Computed values

monoclinic Hf2 In3 Mg6 Zr1 (#12), at a pressure of 2 GPa by MACE-MPA-0 (machine-learned potential) → cell volume per atom 20.9 Å³/atom
monoclinic S2 Se1 Te2 Zn5 (#8), +1% isotropic strain within the (001) plane by DFT (r2SCAN) → energy relative to the unstrained structure 1.436 meV/atom, average in-plane stress (tensile positive) 0.967 GPa
orthorhombic Al1 Ga1 Li1 Sc1 (#47) by hybrid DFT (HSE06) → E_f -0.42 eV/atom
orthorhombic Si3 Sn5 (#38) by DFT (PBEsol) → cell volume per atom 28.7 Å³/atom
ZrW2C (P63/mmc) by r2SCAN+SOC → cell volume per atom 15.0 Å³/atom
hexagonal N1 Pd1 Ti2 (#194) by DFT (r2SCAN) → unit-cell parameter a 2.966 angstrom, c lattice constant 13.31 angstrom, mass density 7.083 g cm⁻³, average nearest-neighbour interatomic distance 2.245 angstrom
monoclinic P2 Se1 (#11) by PET-MAD-S 1.6+D3(BJ) (machine-learned potential) → lowest Γ-point phonon frequency excluding acoustic modes (imaginary reported as negative) 79.35 cm⁻¹
monoclinic Cd1 Mg2 Te4 Zn1 (#6) by r2SCAN+SOC → harmonic average of the effective mass of holes over crystal directions 0.338 m₀, excess enthalpy over a mechanical mixture of Pmn21 MgCdTe2 and Pmn21 MgZnTe2 3.586 meV/atom